When a Zn atom (neighbours O at 1.90, 1.90, 1.97 and 2.16 Å; nearest metal Zn at 2.99 Å) in amorphous In-Ga-Zn oxide (In:Ga:Zn = 5:1:6) (defect-free, quenched sample 2) is calculated with r²SCAN (remark: not checked against measurements; a learned potential made the glass), the initial-state Zn 1s binding-energy shift (relative to its element's mean in the defect-free film) is -0.01 eV.

When a Zn atom (bonded to 5 O; 3.79 Å from the defect) at an O vacancy holding one H (charge -1; as H on metal; the missing O was bonded to 3 In and 1 Ga; nearest metals Ga at 2.3 Å, In at 2.3 Å, In at 2.4 Å, In at 2.5 Å and Zn at 3.1 Å) in amorphous InGaZnO_x (In/Ga/Zn molar ratio 1/2/1) is calculated with r²SCAN (remark: not checked against measurements; a learned potential made the glass; it may ionize in a larger cell; metals trap two of the electrons, and in HSE06 such forms are almost never as stable as charge +1; includes a lasting rearrangement of the glass; without the cell's charged background, about 0.2 eV higher per unit of positive charge; with the core hole its sign may differ), the initial-state Zn 1s binding-energy shift (relative to its element's mean in the defect-free film) is -0.40 eV and the initial-state Zn 1s binding-energy shift (relative to the same atom without the defect) is 0.17 eV.

When a Zn atom (neighbours O at 1.98, 2.05, 2.09 and 2.33 Å; H at 1.74 Å; nearest metal In at 3.10 Å; 1.74 Å from the defect) at interstitial H (charge -1; as H on metal; nearest metals Zn at 1.7 Å, In at 2.0 Å, Zn at 2.1 Å, Ga at 2.7 Å and Ga at 3.4 Å) in non-crystalline InGaZnO4 formed by cooling at 270 kelvin per picosecond is calculated with r²SCAN (remark: not checked against measurements; a learned potential made the glass; usually not the lowest form at this charge; without the cell's charged background, about 0.2 eV higher per unit of positive charge; with the core hole its sign may differ), the initial-state Zn 1s binding-energy shift (relative to its element's mean in the defect-free film) is 0.47 eV and the initial-state Zn 1s binding-energy shift (relative to the same atom without the defect) is 0.43 eV.

When a Zn atom (bonded to 4 O; 3.87 Å from the defect) at an O vacancy holding one H (charge -1; as H on metal; the missing O was bonded to 2 In and 2 Zn; nearest metals Zn at 1.6 Å, In at 1.9 Å, Zn at 2.3 Å, In at 2.8 Å and Zn at 3.5 Å) in amorphous InGaZnO_x (In/Ga/Zn molar ratio 1/1/2) is calculated with r²SCAN (remark: not checked against measurements; a learned potential made the glass; metals trap two of the electrons, and in HSE06 such forms are almost never as stable as charge +1; without the cell's charged background, about 0.2 eV higher per unit of positive charge; with the core hole its sign may differ), the initial-state Zn 1s binding-energy shift (relative to its element's mean in the defect-free film) is -0.14 eV and the initial-state Zn 1s binding-energy shift (relative to the same atom without the defect) is -0.04 eV.

When a Zn atom (bonded to 4 O; 2.62 Å from the defect) at interstitial H (charge -1; as H on metal; nearest metals In at 1.8 Å, Ga at 2.4 Å, Zn at 2.6 Å, Zn at 2.7 Å and Ga at 3.3 Å) in amorphous InGaZnO_x (In/Ga/Zn molar ratio 1/1/4) is calculated with r²SCAN (remark: not checked against measurements; a learned potential made the glass; usually not the lowest form at this charge; without the cell's charged background, about 0.2 eV higher per unit of positive charge; with the core hole its sign may differ), the initial-state Zn 1s binding-energy shift (relative to its element's mean in the defect-free film) is -0.34 eV and the initial-state Zn 1s binding-energy shift (relative to the same atom without the defect) is -0.19 eV.

When a Zn atom (neighbours O at 1.89 and 1.97 Å; H at 1.59 Å; nearest metal Ga at 3.01 Å; 1.59 Å from the defect) at interstitial H (charge -1; as H on metal; nearest metals Zn at 1.6 Å, In at 2.3 Å, In at 2.6 Å, Ga at 3.4 Å and In at 3.6 Å) in amorphous InGaZnO_x (In/Ga/Zn molar ratio 2/2/1) is calculated with r²SCAN (remark: not checked against measurements; a learned potential made the glass; usually not the lowest form at this charge; without the cell's charged background, about 0.2 eV higher per unit of positive charge; with the core hole its sign may differ), the initial-state Zn 1s binding-energy shift (relative to its element's mean in the defect-free film) is 1.19 eV and the initial-state Zn 1s binding-energy shift (relative to the same atom without the defect) is 0.70 eV.

We ran r²SCAN on a Zn atom (bonded to 4 O; to 5 O without the defect; 3.49 Å from the defect) at interstitial H (charge -1; as H on metal; nearest metals Zn at 1.6 Å, In at 2.1 Å, Ga at 2.7 Å, Zn at 2.8 Å and In at 3.2 Å) in amorphous In-Ga-Zn oxide (In:Ga:Zn = 2:1:1) (remark: not checked against measurements; a learned potential made the glass; usually not the lowest form at this charge; without the cell's charged background, about 0.2 eV higher per unit of positive charge; with the core hole its sign may differ) and found that its initial-state Zn 1s binding-energy shift (relative to its element's mean in the defect-free film) is 0.26 eV and its initial-state Zn 1s binding-energy shift (relative to the same atom without the defect) is 0.17 eV.

We ran r²SCAN on a Zn atom (bonded to 4 O; 3.68 Å from the defect) at interstitial H (charge -1; as a hydroxyl; nearest metals Zn at 2.4 Å, Zn at 2.5 Å, In at 2.6 Å, In at 2.6 Å and In at 2.7 Å) in amorphous InGaZnO_x (In/Ga/Zn molar ratio 2/1/3) (remark: not checked against measurements; a learned potential made the glass; metals trap two of the electrons, and in HSE06 such forms are almost never as stable as charge +1; includes a lasting rearrangement of the glass; without the cell's charged background, about 0.2 eV higher per unit of positive charge; with the core hole its sign may differ) and found that its initial-state Zn 1s binding-energy shift (relative to its element's mean in the defect-free film) is -0.25 eV and its initial-state Zn 1s binding-energy shift (relative to the same atom without the defect) is -0.07 eV.